First-principles data

[r²SCAN+U and HSE06] Cs7Ni4F15 (P21/c): εs = 6.5
[r²SCAN+rVV10] ordered Hg0.5Cd0.5S (Pmn21), 300 K: lattice thermal conductivity along the a axis within a single 100 nm grain = 1.1 W/(m·K), phonon thermal conductivity in the b direction inside one 100 nm grain = 0.58 W/(m·K), phonon thermal conductivity in the c direction inside one 100 nm grain = 0.86 W/(m·K)
[r²SCAN+rVV10] YO(NO3) (Pcca) (remark: without LO-TO splitting): highest Γ-point phonon frequency = 1654 cm^-1
[r²SCAN+rVV10 and r²SCAN] NbSeO5 (P1): effective e33 along the optimum direction = 2.29 C m⁻², maximum longitudinal piezoelectric coefficient d33* = 22.7 pC/N, largest shear piezoelectric strain coefficient = 40.5 pC/N, abs(dh) = 12.8 pC/N, maximum longitudinal piezoelectric voltage coefficient = 145 mV m/N, highest electromechanical coupling constant K² (thickness mode) = 12.6 %